Within r²SCAN, the (212) surface plane of orthorhombic titanium tantalum tin oxide (Ti₆TaSnO) (Pmn2₁, no. 31) is found to have a surface energy of 1.9 J/m².